First-principles data

TASK on r2SCAN+rVV10 geometries gives (111)-oriented polar orthorhombic Hf0.5Zr0.5O2 (space group Pca2_1) between short-circuited (0001)-oriented ruthenium electrodes (6 cation planes thick, ordered alloy, hcp Ru strained to fit the film, abrupt single-domain model, polarization counted from cubic fluorite, with Si in place of all the outermost cations at its top interface, at the bottom electrode) (remark: the same calculation in r2SCAN+rVV10 missed its lab check; includes any change in the interface's bonding) a ΔφBn on switching P from pointing toward the electrode to pointing away from it of -0.15 eV. r2SCAN+rVV10 gives a short-circuited SrRuO3/BaTiO3/SrRuO3 (001) capacitor with a tetragonal P4mm film and SrO-terminated electrodes (21 cation planes thick, ending in TiO2, cubic perovskite SrRuO3 strained to fit the film, abrupt single-domain model) (remark: this method missed its lab check; includes any change in the interface's bonding) a ΔφBn on switching P from pointing toward the electrode to pointing away from it of 0.86 eV, an electron barrier change ΔΦn upon switching, scaled to the thick-film limit (polarization away from the electrode minus toward it) of 1.23 eV and a screening length λ_eff of 0.159 Å. r2SCAN+rVV10 gives a PbTiO3(001) thin-film capacitor (polar tetragonal P4mm phase) with TiN(001) electrodes at zero bias (short circuit) (17 cation planes thick, ending in TiO2, rock-salt TiN strained to fit the film, abrupt single-domain model) (remark: this method missed its lab check; the electrode is strained by up to 8.1%; sensitive to the k-mesh; carriers spilled into the film in r2SCAN+rVV10, so barriers and fields reflect a pinned band edge, not the interface; includes any change in the interface's bonding) a ΔφBn on switching P from pointing toward the electrode to pointing away from it of 0.39 eV, an electron barrier change ΔΦn upon switching, scaled to the thick-film limit (polarization away from the electrode minus toward it) of 0.45 eV and a screening length λ_eff of 0.022 Å. PBEsol with a finer k-mesh on r2SCAN+rVV10 geometries predicts that WZ Ga0.67Sc0.33N(0001) between (0001)-oriented titanium plates with no voltage across them (8 cation planes thick, ordered alloy with zigzag chains of the rarer cation, hcp Ti strained to fit the film, single domain) (remark: the same calculation in r2SCAN+rVV10 missed its lab check; an electrode reconstructed; an interface reacted; includes any change in the interface's bonding) has a ΔφBn on switching P from pointing toward the electrode to pointing away from it of -0.55 eV. LDA on r2SCAN+rVV10 geometries gives a Pca2_1 ZrO2(001) ferroelectric capacitor with Si-terminated CoSi2(001) electrodes under short-circuit boundary conditions (8 cation planes thick, fluorite-type CoSi2 strained to fit the film, abrupt single-domain model, polarization counted from cubic fluorite) (remark: the same calculation in r2SCAN+rVV10 missed its lab check; includes any change in the interface's bonding) a ΔφBn on switching P from pointing toward the electrode to pointing away from it of 0.01 eV. spin-polarized r2SCAN+rVV10 on geometries relaxed without spin predicts that a shorted capacitor of wurtzite Al0.67Sc0.33N (0001) between Ti-ended TiB2(0001) electrodes (8 cation planes thick, ordered alloy with zigzag chains of the rarer cation, AlB2-type TiB2 strained to fit the film, abrupt single-domain model) (remark: the same calculation in r2SCAN+rVV10 missed its lab check; the electrode is strained by up to 6.8%; sensitive to spin; includes any change in the interface's bonding) has a ΔφBn on switching P from pointing toward the electrode to pointing away from it of -1.09 eV. RPBE on r2SCAN+rVV10 geometries gives (001)-oriented polar orthorhombic Hf0.5Zr0.5O2 (space group Pca2_1) between short-circuited (110)-oriented tungsten electrodes (8 cation planes thick, ordered alloy, bcc W strained to fit the film, abrupt single-domain model, polarization counted from cubic fluorite, with Nb in place of all the outermost cations and 1/2 O added for each outermost cation at its top interface, at the bottom electrode) (remark: the same calculation in r2SCAN+rVV10 missed its lab check; includes any change in the interface's bonding) a ΔφBn on switching P from pointing toward the electrode to pointing away from it of -0.33 eV. r2SCAN+rVV10 predicts that a shorted capacitor of wurtzite Al0.67Sc0.33N (0001) between Pt(111) electrodes (8 cation planes thick, ordered alloy with zigzag chains of the rarer cation, fcc Pt strained to fit the film, single domain, with 1 N added for each outermost cation at its top interface, at the bottom electrode) (remark: this method missed its lab check; an interface reacted; includes any change in the interface's bonding) has a ΔφBn on switching P from pointing toward the electrode to pointing away from it of -0.36 eV, an electron barrier change ΔΦn upon switching, scaled to the thick-film limit (polarization away from the electrode minus toward it) of -0.37 eV and a screening length λ_eff of -0.015 Å. RPBE on r2SCAN+rVV10 geometries gives an orthorhombic (Pca2_1) Hf0.5Zr0.5O2(001) ferroelectric capacitor with Ti-terminated TiN(111) electrodes at zero bias (8 cation planes thick, ordered alloy, rock-salt TiN strained to fit the film, abrupt single-domain model, polarization counted from cubic fluorite, with 1/2 O added for each outermost cation at its top interface, at the top electrode) (remark: the same calculation in r2SCAN+rVV10 missed its lab check; includes any change in the interface's bonding) a ΔφBn on switching P from pointing toward the electrode to pointing away from it of 0.21 eV. RPBE on r2SCAN+rVV10 geometries predicts that (001)-oriented polar orthorhombic Hf0.5Zr0.5O2 (space group Pca2_1) between short-circuited (111)-oriented iridium electrodes (8 cation planes thick, ordered alloy, fcc Ir strained to fit the film, abrupt single-domain model, polarization counted from cubic fluorite) (remark: the same calculation in r2SCAN+rVV10 missed its lab check; the electrode is strained by up to 6.7%; includes any change in the interface's bonding) has a ΔφBn on switching P from pointing toward the electrode to pointing away from it of -0.11 eV. LDA on r2SCAN+rVV10 geometries gives a KNbO3(001) thin-film capacitor (polar tetragonal P4mm phase) with TiC(001) electrodes at zero bias (short circuit) (17 cation planes thick, ending in NbO2, rock-salt TiC strained to fit the film, abrupt single-domain model) (remark: the same calculation in r2SCAN+rVV10 missed its lab check; the electrode is strained by up to 8.1%; sensitive to the k-mesh; carriers spilled into the film in r2SCAN+rVV10, so barriers and fields reflect a pinned band edge, not the interface; includes any change in the interface's bonding) a ΔφBn on switching P from pointing toward the electrode to pointing away from it of 0.30 eV. RPBE on r2SCAN+rVV10 geometries gives (001)-oriented polar orthorhombic Hf0.5Zr0.5O2 (space group Pca2_1) between short-circuited (110)-oriented molybdenum electrodes (8 cation planes thick, ordered alloy, bcc Mo strained to fit the film, abrupt single-domain model, polarization counted from cubic fluorite, with 1/2 F added for each outermost cation at its top interface, at the bottom electrode) (remark: the same calculation in r2SCAN+rVV10 missed its lab check; includes any change in the interface's bonding) a ΔφBn on switching P from pointing toward the electrode to pointing away from it of 0.14 eV. TASK on r2SCAN+rVV10 geometries predicts that (111)-oriented polar orthorhombic ZrO2 (space group Pca2_1) between short-circuited (0001)-oriented titanium electrodes (6 cation planes thick, hcp Ti strained to fit the film, single domain, polarization counted from cubic fluorite) (remark: the same calculation in r2SCAN+rVV10 missed its lab check; the electrode is strained by up to 7.4%; an electrode reconstructed; an interface reacted; includes any change in the interface's bonding) has a ΔφBn on switching P from pointing toward the electrode to pointing away from it of -0.10 eV. PBEsol with a finer k-mesh on r2SCAN+rVV10 geometries gives the short-circuited Pt/PbTiO3/Pt heterostructure (tetragonal P4mm film, all layers (001)-oriented) (17 cation planes thick, ending in PbO, fcc Pt strained to fit the film, abrupt single-domain model, with Sr in place of all the outermost cations at its top interface, at the bottom electrode) (remark: the same calculation in r2SCAN+rVV10 missed its lab check; carriers spilled into the film in r2SCAN+rVV10, so barriers and fields reflect a pinned band edge, not the interface; includes any change in the interface's bonding) a ΔφBn on switching P from pointing toward the electrode to pointing away from it of 0.22 eV. PBEsol with a finer k-mesh on r2SCAN+rVV10 geometries gives (0001)-oriented wurtzite Al0.67Sc0.33N between shorted (111)-oriented aluminum electrodes (8 cation planes thick, ordered alloy with zigzag chains of the rarer cation, fcc Al strained to fit the film, abrupt single-domain model, with 1/3 O added for each outermost cation at its top interface, at the top electrode) (remark: the same calculation in r2SCAN+rVV10 missed its lab check; an electrode reconstructed; includes any change in the interface's bonding) a ΔφBn on switching P from pointing toward the electrode to pointing away from it of 0.95 eV. TASK on r2SCAN+rVV10 geometries predicts that a short-circuited RuAl(110)/wurtzite AlN(0001)/RuAl(110) capacitor (8 cation planes thick, CsCl-type RuAl strained to fit the film, abrupt single-domain model) (remark: the same calculation in r2SCAN+rVV10 missed its lab check; the electrode is strained by up to 6.2%; an electrode reconstructed; includes any change in the interface's bonding) has a ΔφBn on switching P from pointing toward the electrode to pointing away from it of -0.41 eV.